Computed values

r2SCAN+rVV10 predicts that LaSbS<sub>3</sub> [P2<sub>1</sub>/c, monoclinic] has a density of 4.61 g/cm³, an energy above competing phases of 36 meV/atom and a cohesive energy of 4.64 eV/atom.

a hydrogen-like model (on r2SCAN+rVV10's band mass) predicts that interstitial As in AgIn3Sb2Te2 [P-4m2] (remark: a hydrogen-like estimate) has a defect's acceptor level, above the valence-band top of 0.04 eV and a defect's deepest level, from the nearer band edge of 0.04 eV.

r2SCAN gives an interstitial B atom (B<sub>i</sub>) in Sc<sub>3</sub>Ge<sub>2</sub> (scandium germanide) [P4/mbm, tetragonal] (remark: with a doubt in its output) a binding energy of one added B atom of -0.18 eV.

r2SCAN+rVV10 gives a (001)-oriented surface of TaOsB (tantalum osmium boride) [Pmma, orthorhombic] a surface energy of 3.68 J/m².

r2SCAN gives ZnRuO<sub>4</sub> (zinc ruthenium oxide) [Cmmm, orthorhombic] a bulk modulus of 180 GPa.

r2SCAN+rVV10 predicts that the (102) surface of Sr3CuGe2 [Pnma] has a work function of 2.75 eV.

HSE06 predicts that Be<sub>2</sub>PN<sub>3</sub> [Cmc2<sub>1</sub>, orthorhombic] has an energy of formation of -1.10 eV per atom.

r2SCAN predicts that silver metasilicate [P2<sub>1</sub>2<sub>1</sub>2<sub>1</sub>, orthorhombic] has an electronic permittivity by r2SCAN of 4.37.